According to r²SCAN with semicore states, a Ga atom (bonded to 4 O at 1.82 to 1.88 Å) in a-InGaZnO4 obtained at a quenching rate of 3 K ps⁻¹ (defect-free, melt-quenched sample 5) (remark: such values missed their lab check; a learned potential made the glass) has a ⁷¹Ga QCC (C_Q) of 13.2 MHz.